Simulation summary

crystal & symmetry & system & method & remark & result \\
\hline
tetragonal PtPd$_{4}$InGe & P4/mmm, no. 123 & Al$_\text{Pt}$ defect, sublattice concentration 1/4 & r2SCAN meta-GGA & - & mean density of states in a window of roughly ±0.4 eV centred on E$_{F}$ 0.221 states/eV per atom \\
monoclinic Rb$_{2}$TaF$_{2}$Br$_{4}$ & C2/m, no. 12 & (110) facet, 5.9 Å thick & vdW-DF2 & doubtful: it includes the strain energy of another functional's geometry & E$_{surf}$ 0.16 J/m2 \\
TiCoGe & P31m & Bi substituting for Co, 1 in 9 & r2SCAN meta-GGA & doubtful: the cells may be in different spin or electronic states, so their differences needn't come from the stated change & substitution energy 3.40 eV \\
ordered Zr$_{0.25}$Ti$_{0.75}$Se$_{2}$ & - & V$_\text{Ti}^{×}$ defect in a sheet, periodic cell with 36 atoms & DFT-LDA & - & E$_{vac}$ − E$_{F}$ 5.99 eV \\
Ir4Ni & I4/m & - & DFT (PBEsol) & - & bulk elastic modulus 356 GPa \\
triclinic Si$_{2}$Te$_{2}$I & P$\bar{1}$, no. 2 & two-dimensional structure, 2 monolayers & DFT-LDA & - & valence band maximum below the vacuum level 5.08 eV \\
MnBiS2Br & C2/m & (100) surface, 12.5 Å film & DFT (PBEsol) & not the ground state & E$_{surf}$ 0.44 J/m2 \\
RhCo$_{3}$Pt & - & (11$\bar{2}$0)-oriented film, approx. thickness 8 Å, Cu instead of the outermost Rh & DFT (PBEsol) & - & mean nearest-neighbour distance 2.397 Å; thickness between the outermost atoms 6.729 Å; distance from a substituted site to the nearest host atom in the film 2.537 Å \\
orthorhombic Ti$_{5}$Si & Cmmm, no. 65 & (100) facet, 9.8 Å thick & HSE06 hybrid DFT & doubtful: it includes the strain energy of another functional's geometry & E$_{surf}$ 1.86 J/m2 \\
monoclinic YScO$_{4}$ & Cm, no. 8 & Ti$_\text{Y}$ defect, 12.5% Ti-doped & HISS & doubtful & calculated widest band gap in the vicinity of the Fermi level 4.103 eV \\
orthorhombic In$_{4}$Ga$_{3}$AlN$_{8}$ & Cmm2, no. 35 & Pb$_\text{In}$ defect (site 3 of 3), sublattice concentration 1/8 & HSE06 hybrid DFT & - & calculated widest band gap in the vicinity of the Fermi level 1.204 eV; calculated electronic gap between occupied and empty levels 0.000 eV \\
orthorhombic AgC$_{6}$F$_{5}$ & Cmcm, no. 63 & - & HSE06+D3 & - & calculated widest band gap in the vicinity of the Fermi level 4.132 eV; calculated electronic gap between occupied and empty levels 4.132 eV \\